{"compound": "LiGeI3", "space_group": "#161", "method": "HSE06", "computed band gap [eV]": 1.93}
{"compound": "CuGaAl", "space_group": "#99", "method": "r2SCAN", "energy of formation [eV per atom]": -0.10}
{"compound": "RbLiS", "space_group": "#129", "method": "r2SCAN", "longitudinal modulus, as AMSET was given it [GPa]": 49, "electronic permittivity, as AMSET was given it": 3.5, "static permittivity, as AMSET was given it": 7.9, "polar phonon's effective energy [meV]": 32, "holes' deformation potential [eV]": 1.5, "mobility of holes at 300 K by AMSET along the second-best axis [cm²/(V s)]": 5}
{"compound": "CuS2", "space_group": "#58", "method": "r2SCAN+rVV10", "energy of formation [eV per atom]": -0.21}